DFT results

* MgZnCl4 in P2/m: PET-MAD-S 1.6+D3(BJ) (machine-learned potential) mean atomic volume 21.4 A^3/atom
* Ge2NiPd in Pmn2_1, #31: DFT-PBEsol mean atomic volume 14.5 A^3/atom